SevenNet-0 (machine-learned potential) predicts that Ca6O5F in C2/m has a mean atomic volume of 14.4 Å³ per atom.